Computed values

Q: What does DFT-HSE06 give for Bi-site Ga in rhombohedral bismuth triselenide (with the pure elements as reservoirs) (remark: not checked against measurements)?
A: The formation energy (E_F = E_g/2) is -0.19 eV, the favoured charge state with the Fermi energy at the middle of the band gap is 0.00 e and the formation energy (charge 0, Fermi level at VBM) is -0.19 eV.

Q: What does rev-vdW-DF2 give for an ordered monolayer of the phosphonic acid C6H2F5O3P (R-PO(OH)2 → RPO3H* + H*, R = pentafluorophenyl, H* on a surface anion) on bare (-111)-oriented monoclinic HfO2 surface (2.29 molecules per nm², 1 per cell) (remark: this kind of calculation missed its lab check; such tilts were far too large; protons moved, so the layer isn't quite the equation's product)?
A: The tail tilt angle θ from the surface normal is 14 degrees.

Task: estimate the rev-vdW-DF2 result for O3* → O2* + O* on Ir(111) with 1.9 hfac ligands per nm² preadsorbed (1.61 nm² cell, hfac: hexafluoroacetylacetonate) (remark: this method missed its lab check on clean surfaces' barriers; the layer rearranges into a higher form than its reference, and a lower one may exist; an adsorbed state may be short-lived; it may split as it lands; no saddle, as the path falls straight to the products; the top lies below the separated reactants or products).
Answer: energy of the highest point on the proposed path relative to the adsorbed reactant -0.03 eV

Task: estimate the DFT-PBEsol result for Mn substituted for Ti at the (113) twin boundary in TiSi2 (C54 structure) (2.79 solute atoms per nm², with a the shortest axis and c the longest) (remark: the functionals differ on the solute's moment).
Answer: local magnetic moment on the Mn solute 0.00 Bohr magnetons

Q: What does DFT-PBEsol give for the band of the symmetric Mo-Cl stretch of Cl bonded to Mo (mixed with the motion of the slab's own bonds; skeletal bend at Mo bonded to three Cl and two O; one mode per cell) at the reacting site after the step O-MoCl4* + H2O → O-MoCl3(OH)* + HCl (earlier: MoCl5 binds at O-H and loses Cl as HCl) on OH-terminated α-Al2O3(0001) with 15.3 bridging OH nm⁻² (1.4 nm² cell) (remark: such values missed their lab check in r2SCAN+rVV10; the product may have lower forms; less sure, as it couples to atoms that were held)?
A: The harmonic vibrational frequency is 345 cm^-1.

Task: estimate the DFT-PBEsol result for the band of the Zr-O stretch of OH bonded to two Zr (mixed with the bend of OH bonded to two Zr; one mode per cell) at the reacting site after the step O-H* + MoO2Cl2 → O-MoO2Cl* + HCl on hydroxylated monoclinic ZrO2(001) (bridging OH density 7.5 nm⁻²) (1.1 nm² cell) (remark: not checked against measurements; the product may have lower forms; less sure, as it couples to atoms that were held).
Answer: IR band intensity per simulation cell (electric field along the surface normal) 6.4 km/mol

Task: estimate the RPBE on r2SCAN+rVV10 geometries result for one Ag atom on free-standing pristine monolayer InSe (remark: not checked against measurements).
Answer: energy barrier for passing through the monolayer from its lowest-energy site 0.82 eV

Q: What does B2GP-PLYP-D3(BJ)//ωB97X-D3(BJ) give for the gas-phase dissociative ionization e⁻ + Ru(acac)2(cod) → Ru(acac)(cod) + acac⁺ (rearranged) + 2 e⁻ (acac: acetylacetonato, cod: 1,5-cyclooctadiene) (remark: not checked against measurements)?
A: The thermodynamic threshold energy at 0 K is 11.34 eV.